Task: estimate the r²SCAN result for Hf3Ir5 (No. 65).
Answer: intraband plasma frequency 3.70 eV, root-mean-square Fermi velocity 4.42 ×10⁵ m/s, figure of merit ρ0λ 17.1 ×10⁻¹⁶ Ω m², lowest plasma frequency ωp 3.52 eV, Drude plasma energy (maximum over directions) 4.01 eV and resistivity scaling figure of merit ρλ for the best axis 14.6 ×10⁻¹⁶ Ω m²

Task: estimate the r²SCAN result for Zr3Co6Si5 (Pmmn).
Answer: intraband plasma frequency 1.55 eV, root-mean-square Fermi velocity 2.01 ×10⁵ m/s, figure of merit ρ0λ 46.0 ×10⁻¹⁶ Ω m², lowest plasma frequency ωp 0.75 eV, Drude plasma energy (maximum over directions) 2.19 eV and resistivity scaling figure of merit ρλ for the best axis 27.0 ×10⁻¹⁶ Ω m²